Crystal, System, Method, Remark, Binding energy (positive if bound) relative to 2 separate atoms of interstitial H 3.8 Å into the amorphous SiO2 (Fermi level at mid-gap of Al0.25Ga0.75N) [eV]
missing oxygen atom with 2 added hydrogen atoms near the interface of SiO2 with the polar faces of Al0.25Ga0.75N, "1.0 Å into the amorphous SiO2 from interface 1, the metal face, (0001), of Al0.25Ga0.75N against SiO2", HSE06, one site in one model; includes a wider rearrangement of the stack; not checked against measurements, -1.02